Computed values

Task: estimate the PBEsol result for a neutral vacant rhenium site in orthorhombic Re2MoO9 [Cmmm] (24-atom cell).
Answer: density of states within about 0.4 eV of the Fermi energy 0.311 states/eV per atom

Task: estimate the PBEsol result for Sb substituting for Ge (site 3 of 3) in SnSi4C2Ge3 [Cm] (1 in 9).
Answer: density of states within about 0.4 eV of the Fermi energy 0.102 states/eV per atom

Q: What does revTPSS give for C49 hafnium digermanide?
A: The density of states within about 0.4 eV of the Fermi energy is 0.276 states/eV per atom.

Task: estimate the TPSS result for a neutral scandium-on-tin antisite in cubic ScLiSn [F-43m] (24-atom cell).
Answer: density of states within about 0.4 eV of the Fermi energy 0.570 states/eV per atom

Task: estimate the PBE result for titanium substituting for niobium in rhombohedral HfNbCN [R3m] (1 in 7).
Answer: density of states within about 0.4 eV of the Fermi energy 0.323 states/eV per atom

Q: What does PBE give for a neutral tantalum-on-germanium antisite in trigonal tantalum digermanide [P3212] (27-atom cell)?
A: The density of states within about 0.4 eV of the Fermi energy is 0.351 states/eV per atom.

Task: estimate the PBE result for Ta substituting for W in WNb2 [P-3m1] (under +1% of biaxial strain in the (0001) plane ({111} on the underlying cubic axes), 1 in 9).
Answer: density of states within about 0.4 eV of the Fermi energy 0.960 states/eV per atom

Q: What does PBEsol give for Sn3Si5 [P3m1]?
A: The density of states within about 0.4 eV of the Fermi energy is 0.086 states/eV per atom.